DFT results

With DFT-PBEsol, we obtain for P substituting for S in RbYOS (space group Pmm2) (1 in 8) a lattice constant a of 3.697 Å, a lattice constant b of 4.376 Å, a lattice constant c of 6.869 Å, a mean distance from the doped site to its 2 nearest neighbours of 2.697 Å and a change in volume per atom of 0.500 %.

With DFT-PBE, we obtain for tetragonal ordered Mg0.5Hg0.5S (space group No. 115) a lattice constant a of 4.156 Å and a lattice constant c of 5.760 Å.

With r2SCAN+D3(BJ), we obtain for a P atom occupying a S lattice site in beta-gallium(II) sulfide (space group No. 194) (substituted fraction x = 1/16) a lattice constant a of 3.599 Å, a lattice constant c of 15.33 Å, a mean distance from the doped site to its 3 nearest neighbours of 2.286 Å and a change in volume per atom of -0.204 %.

With DFT (r2SCAN), we obtain for monoclinic SnGeSb2Te5 (space group No. 8) a lattice constant a of 13.74 Å, a lattice constant b of 6.181 Å, a lattice constant c of 9.701 Å, a density of 6.004 g/cm³, a mean distance to the nearest neighbour of 2.874 Å and a β of the conventional cell of 133.9 °. When SnGeSb2Te5 (trigonal, P-3m1) is measured, the density is 6.46 g/cm³ (X-ray density).

Calculations on rhombohedral ordered Sn0.5Ge0.5 (space group No. 166) with DFT-PBE yield a lattice constant a of 4.401 Å, a lattice constant c of 21.55 Å, a density of 5.276 g/cm³, a mean distance to the nearest neighbour of 2.598 Å and a shortest distance between two atoms other than H of 2.500 Å.

Calculations on monoclinic Ir2PdCuB2 (space group No. 9) with DFT-PBE yield a lattice constant a of 6.636 Å, a lattice constant b of 10.08 Å and a lattice constant c of 5.486 Å.

Calculations on trigonal GaAlBAs3 (space group No. 156) with DFT (r2SCAN) yield a lattice constant a of 3.807 Å and a lattice constant c of 9.465 Å.

Calculations on trigonal ordered Cd0.5Zn0.5Se0.5Te0.5 (space group No. 156) with DFT-PBE yield a lattice constant a of 4.372 Å, a lattice constant c of 7.168 Å, a density of 5.378 g/cm³, a mean distance to the nearest neighbour of 2.586 Å and a shortest distance between two atoms of 2.488 Å.

With DFT (r2SCAN), we obtain for a Pd atom occupying a Pt lattice site in tetragonal potassium tetrachloroplatinate(II) (K2PtCl4) (space group No. 123) (substituted fraction x = 1/4) a lattice constant a of 7.045 Å, a lattice constant c of 4.115 Å, a mean distance from the doped site to its 4 nearest neighbours of 2.320 Å and a change in volume per atom of 0.045 %.

Calculations on a substitutional Pd impurity (site 1 of 2) in 4H-silver (space group No. 194) (substituted fraction x = 1/36) with DFT (LDA) yield a lattice constant a of 2.835 Å, a lattice constant c of 9.195 Å, a mean distance from the doped site to its 12 nearest neighbours of 2.816 Å and a change in volume per atom of -0.455 %.

Calculations on a Zn atom occupying a Hg lattice site (site 4 of 4) in orthorhombic ordered Cd0.2Hg0.8Se0.8Te0.2 (space group No. 44) (substituted fraction x = 1/12) with DFT-PBE yield a lattice constant a of 4.454 Å, a lattice constant b of 4.459 Å, a lattice constant c of 31.36 Å, a mean distance from the doped site to its 4 nearest neighbours of 2.517 Å and a change in volume per atom of -1.731 %.

Calculations on an As atom occupying a Si lattice site (site 5 of 5) in monoclinic ordered TiSi0.875Ge0.125 (space group No. 10) (substituted fraction x = 1/14) with DFT-PBEsol yield a lattice constant a of 7.506 Å, a lattice constant b of 3.604 Å, a lattice constant c of 8.585 Å, a mean distance from the doped site to its 12 nearest neighbours of 2.767 Å and a change in volume per atom of 1.240 %.